According to r2SCAN+rVV10, Al2BeSbAsTe (space group #156) has a bulk modulus B of 63 GPa.